{"compound": "ordered Co3Al2.5Ga1.5", "space_group": "Pm, no. 6", "system": "Pm order with 42% unlike pairs", "method": "vdW-DF3-opt1", "density of states within about 0.4 eV of the Fermi energy [states/eV per atom]": 0.691}